amorphous SiO2 with a surface OH density of 4.1 nm⁻², band of the Mo-Cl stretch of Cl bonded to Mo (one mode per cell) at the reacting site after the step O-H* + O-MoCl4* → (O)2MoCl3* + HCl (earlier: MoCl5 binds at O-H and loses Cl as HCl), 1.5 nm² surface cell by PBEsol (remark: one small patch, and a learned potential made the glass; another conformer than in r2SCAN+rVV10; the product may have lower forms) -> mean internuclear distance r of the bonds taking part in the stretch 2.282 Å
Ru(0001) with no preadsorbed species, band of the antisymmetric C-H stretch of CH3 bonded to C (2 modes per cell) at the reacting site before the step Et* → CH2=CH2* + H* (earlier: Et is adsorbed alone), 1.0 nm² surface cell by rev-vdW-DF2 -> mean internuclear distance r of the bonds taking part in the stretch 1.102 Å
β-Si3N4(0001) with surface densities of 6.0 nm⁻² for NH2 and 6.0 nm⁻² for NH, band of the Mo-N stretch of N bonded to C and Mo (mixed with the C-N stretch of N bonded to C and Mo; bend of NH bonded to Mo and Si; one mode per cell) at the reacting site after the step N-H* + Mo(NtBu)2(NMe2)2 → N-Mo(NtBu)2(NMe2)* + HNMe2, 1.5 nm² surface cell by PBEsol (remark: the product may have lower forms) -> mean internuclear distance r of the bonds taking part in the stretch 1.772 Å
silicon (001) (clean, 2x1 reconstruction), band of the O-H stretch of OH bonded to Ge (one mode per cell) at the reacting site after the step H2O(g) → OH* + H* (at neighbouring atoms of two dimers in one row (bare Ge and bare Ge)), 2.4 nm² surface cell by r²SCAN+rVV10 (remark: the product may have lower forms) -> mean internuclear distance r of the bonds taking part in the stretch 0.964 Å, Cartesian IFC between the bonded atoms in the bond direction 49.5 eV/Å²